DFT results

Formula, Space group, Theory, Polycrystalline longitudinal sound velocity [km/s], Transverse wave speed c_T in a polycrystalline solid [km/s], Debye temperature Θ_D from the average sound velocity [K]
cubic Li2LaCd, Fm-3m, MACE-MPA-0 (machine-learned potential), 2.731, 1.391, 162.1